First-principles data

La3AlCrS7 (P21), (001) surface, ending in S over S and La; DFT-r2SCAN; shift of the outer S atoms toward the vacuum, relative to the slab midplane: -0.21 Å
Li3AuS2 (Ibam), (011) surface, ending in half a plane of Li over S; DFT-r2SCAN; shift of the outer Li atoms toward the vacuum, relative to the slab midplane: -0.21 Å
Re₂N (P6₃/mmc, #194), (0001) surface, half a plane of N termination above Re; DFT-r2SCAN; shift of the outer N atoms toward the vacuum, relative to the slab midplane: -0.32 Å
Ca₂Zn₆Ga (P-3m1, #164), (10-11) surface, Ca termination above Zn; DFT-r2SCAN; shift of the outer Ca atoms toward the vacuum, relative to the slab midplane: -0.15 Å
BaZnCl4 (Pbcn), (001) surface, ending in Cl over Cl and BaZn; r²SCAN+rVV10; shift of the outer Cl atoms toward the vacuum, relative to the slab midplane: 0.04 Å
As₂Te₂S (R-3m, #166), (10-17) surface, Te termination above As; r²SCAN+rVV10; shift of the outer Te atoms toward the vacuum, relative to the slab midplane: 0.21 Å
Ga₄TiO₈ (C2/m, #12), (20-1) surface, O termination above Ga; DFT-r2SCAN; shift of the outer O atoms toward the vacuum, relative to the slab midplane: 0.05 Å
ordered Ba₀.₅Ca₀.₅AuIn (P-3m1, #164), (0001) surface, half a plane of Ba termination above AuIn; DFT-r2SCAN; shift of the outer Ba atoms toward the vacuum, relative to the slab midplane: -0.43 Å
Ti₈C₂N₃ (C2/m, #12), (001) surface, half a plane of N termination above 4 Ti; DFT-r2SCAN; shift of the outer N atoms toward the vacuum, relative to the slab midplane: -0.17 Å
Rb₆HgSe₄ (P6₃mc, #186), (11-20) surface, Rb termination above RbSe; r²SCAN+rVV10; shift of the outer Rb atoms toward the vacuum, relative to the slab midplane: -0.05 Å
BaW₂TeO₉ (P2₁, #4), (001) surface, Ba termination above O; DFT-r2SCAN; shift of the outer Ba atoms toward the vacuum, relative to the slab midplane: -0.41 Å
Ba₄HfAs₄ (P4₂/nmc, #137), (210) surface, Ba (out of BaAs) termination above As (out of BaAs), Ba (out of BaAs), As (out of BaAs), Ba (out of BaAs), Hf, As (out of BaAs) and BaAs; r²SCAN+rVV10; shift of the outer Ba atoms toward the vacuum, relative to the slab midplane: -0.10 Å